corundum-type Ti2O3 (space group R-3c), +1% biaxial strain in the (10-10) plane, other dimensions held | GFN1-xTB (tight binding) | density of states within about 0.2 eV of the Fermi level 1.875 states/eV per atom | energy relative to the unstrained cell 2.451 meV/atom | mean in-plane stress, positive in tension 3.013 GPa
Ga2BAsSb2 (space group P3m1, trigonal) | PBEsol+D3(BJ) (remark: doubtful) | density of states within about 0.2 eV of the Fermi level 0.037 states/eV per atom
Pt6PbSi2 (space group P-6, hexagonal) | DFT-PBE | density of states within about 0.2 eV of the Fermi level 0.200 states/eV per atom
SnSeTe (space group P3m1, trigonal), +2% (0001) biaxial strain, out-of-plane dimension fixed | PBE+D3(BJ) | density of states within about 0.2 eV of the Fermi level 0.539 states/eV per atom | mean Fermi velocity 6.960 10⁵ m/s | energy relative to the unstrained cell 7.422 meV/atom | mean in-plane stress, positive in tension 2.203 GPa
rock-salt TiN (space group Fm-3m), +1% biaxial strain in the (110) plane | LDA (VWN) | density of states within about 0.2 eV of the Fermi level 0.414 states/eV per atom | mean Fermi velocity 7.103 10⁵ m/s
Nb4CAs3 (space group Pmmm, orthorhombic) | DFT-PBE | density of states within about 0.2 eV of the Fermi level 0.764 states/eV per atom
fcc iron (space group Fm-3m, cubic) | DFT-PBEsol (remark: not the ground state) | density of states within about 0.2 eV of the Fermi level 1.604 states/eV per atom | mean Fermi velocity 3.685 10⁵ m/s | spin polarisation near the Fermi level 4.72 % | largest spin moment on one atom 0.904 μB; vs measured: ordered moment = 0.7 μB (fcc, for Fe, metastable fcc phase)
MnSnBi (space group Fmmm, orthorhombic), (010) in-plane biaxial strain of -2.25% | DFT-r2SCAN | density of states within about 0.2 eV of the Fermi level 0.551 states/eV per atom | spin polarisation near the Fermi level -30.97 % | largest spin moment on one atom 3.594 μB
MoReS4, ultrathin sheet, both in-plane lattice constants changed by +0.8% | DFT-PBE (remark: doubtful: the average over energy may be far from the value at the Fermi level itself, and can even change the other way) | density of states within about 0.2 eV of the Fermi level 0.574 states/eV per atom
ZrPt2Se6 (space group P-3m1, trigonal), (0001) in-plane biaxial strain of +1.2% | vdW-DF | density of states within about 0.2 eV of the Fermi level 0.150 states/eV per atom
MgTl2N2 (space group R-3m) | DFT-PBEsol (remark: doubtful) | density of states within about 0.2 eV of the Fermi level 0.033 states/eV per atom
PtAlPb (space group Imma, orthorhombic) | DFT-PBE | density of states within about 0.2 eV of the Fermi level 0.251 states/eV per atom
TiTaW2Mo4 (space group P4/mmm, tetragonal), (001) in-plane biaxial strain of +2.25% | vdW-DF2 | density of states within about 0.2 eV of the Fermi level 0.668 states/eV per atom | energy relative to the unstrained cell 21.25 meV/atom | mean in-plane stress, positive in tension 8.422 GPa
chromium monosilicide (space group P2_13, cubic) | DFT-PBE | density of states within about 0.2 eV of the Fermi level 1.011 states/eV per atom | spin polarisation near the Fermi level 11.60 % | largest spin moment on one atom 0.443 μB
Ta2Nb2CN3 (space group I4/mmm, tetragonal), under 10 GPa pressure | SCAN | density of states within about 0.2 eV of the Fermi level 0.419 states/eV per atom
Ir2PtNiSi4 (space group Pm, monoclinic), (100) in-plane biaxial strain of -2% | rSCAN | density of states within about 0.2 eV of the Fermi level 0.239 states/eV per atom